With r²SCAN, we obtain for a hafnium atom occupying a tantalum lattice site in Ta2RhAl3 (space group P63/mmc) (1 of 12 replaced) a lattice parameter along the a axis of 5.154 Å, a unit-cell edge length c of 7.993 Å, a doped-site bond distance d_avg, averaged over the 16 nearest neighbours of 3.024 Å and a lattice volume change on a per-atom basis of 0.767 %.

Calculations on GaSi3C3N (space group Pm) with RPA@r2SCAN yield an E_form of -0.43 eV/atom.

With r2SCAN+D3(BJ), we obtain for ScZr5N6 (space group C2/m) a density of states within about 0.4 eV of the Fermi energy of 0.275 states/eV per atom.

Calculations on Ca4Cu3NiSi8 (space group C2/m) with PET-OMat-S (machine-learned potential) yield a VRH shear modulus G of 28.62 GPa, a Young's modulus E in the Hill approximation of 75.40 GPa, a highest zone-center phonon frequency of the computed cell of 355.5 cm-1, an enthalpy of mixing ΔH_mix from the P63/mmc end members CaNiSi2 and CaCuSi2 of -5.283 meV per atom, a Hill-averaged Poisson ratio of 0.317 and a v_L (polycrystal) of 5.448 km s⁻¹.

With r2SCAN+SOC, we obtain for a neutral vacancy on the zirconium sublattice (8-fold site) in Zr5Sn3S (space group P63/mcm) (periodic cell with 36 atoms) a density of states within about 0.4 eV of the Fermi energy of 0.547 states/eV per atom.

Calculations on Co2NiPt2 (space group Amm2) with r²SCAN yield a theoretical density of 14.70 g/cm³, an average nearest-neighbor distance of 2.583 Å, a lattice parameter along the a axis of 3.702 Å, a lattice constant b of 3.711 Å, a unit-cell edge length c of 18.63 Å and an average distance from Pt to its 12 nearest neighbors of 2.650 Å.

Calculations on a (100) slab of strontium cobalt tungstate (space group I4/m) (8.3 Å slab) with LDA (remark: not the ground state) yield a workfunction of 4.14 eV.

With SevenNet-0 (machine-learned potential), we obtain for a (001) slab of chromium dibromide (space group P42/mnm) (5.6 Å slab) a surface energy per unit area of 0.39 J m-2.

Calculations on YScGa (space group P4/nmm) with PET-MAD-S 1.6 (machine-learned potential) yield an elastic modulus C44 of 39.41 GPa and a Hill-averaged Poisson ratio of 0.269.

With r²SCAN, we obtain for a (11-20) slab of CoCu2Al4 (space group R-3m) (4.1 Å slab) a magnetic moment per atom of 0.29 Bohr magnetons per atom.

With HSE06, we obtain for a (100) slab of Ta2Ru5As (space group Pbam) (13.5 Å slab) a workfunction of 4.24 eV.

Calculations on Ru2AgCu3 (space group Amm2) with LDA yield an average volume per atom of 12.8 Å^3/atom.